Simulation summary

At the r2SCAN+rVV10 level, Hf2Pt8AlNi5 (Cm) (intermediate pair configuration) (remark: doubtful: it includes the strain energy of another functional's geometry) shows an energy of the pair relative to the two isolated defects of 1.482 eV.

According to rMS-RPBEl, the (110) surface of NbAu2Ag (P4/mmm) (4.1 Å film) has an E_vac − E_F of 4.25 eV.

According to r2SCAN+SOC, bismuth-site lead (PbBi) in Pd2BiO4 (P-1) (1 in every 4 substituted) has a N(E) within ~0.4 eV of E_F of 0.139 states/eV per atom.

According to BEEF-vdW, the (100) surface of VSnO4 (I41md) (9.8 Å film) has a N(E) within ~0.2 eV of E_F of 0.224 states/eV per atom, an electron spin polarization in an energy window around E_F of 91.64 % and a highest spin moment of any atom of 1.565 μ_B.

At the HSE06 hybrid DFT level, Ga7P2As2Sb3 (Cm) shows a calculated energy separation between the highest filled and lowest empty states of 0.145 eV.

At the r2SCAN meta-GGA level, titanium-site hafnium (HfTi) (site 1 of 2) in Ti4AlSiC2 (P-6m2) (1 in every 16 substituted) shows a ΔE_sub of 0.22 eV.

At the r2SCAN meta-GGA level, Y substituting for W in triclinic CuWO4 (P-1) (1 in 4) (remark: not the ground state) shows a highest spin moment of any atom of 0.998 μ_B.

At the DFT (PBEsol) level, a neutral silver antisite on the zinc site (AgZn) (next to 11 Zn) in HfAgZn14 (Amm2) (32-atom simulation cell, with respect to the elemental phases) shows an energy of formation of -0.13 eV.

According to r2SCAN+rVV10, N substituting for O (4-fold site) in FeCu3O6 (Cmmm) (1 in 18) (remark: not the ground state; doubtful) has a ΔE_sub of 3.15 eV.

At the r2SCAN meta-GGA level, arsenic-site tin (SnAs) in Sc4PAsSb2 (P2/m) (1 in every 4 substituted) shows a ΔE_sub of 2.52 eV.

At the r2SCAN meta-GGA level, phosphorus-site sulfur (SP) in Y2Pt6P (C2/m) (with 25% sulfur) shows a N(E) within ~0.4 eV of E_F of 0.378 states/eV per atom.

At the GAM level, a (001)-oriented surface of ZrTaSi (I4/mmm) (film thickness 14.6 Å) (remark: doubtful: it includes the strain energy of another functional's geometry) shows a surface energy σ of 1.94 J m⁻².